Q: What does DFT (r2SCAN) give for orthorhombic lithium metaphosphate (C2221)?
A: The electronic permittivity by r2SCAN is 2.29.